Simulation summary

Si: the Si(001) surface with 4 O added, structure 8f2df3
functional: r2SCAN meta-GGA
energy from the start: -3.17 eV

HfO2: the (−111) surface of monoclinic HfO2 with 3 F and 3 H added, structure 88b77b
functional: PBEsol
energy from the start: -1.45 eV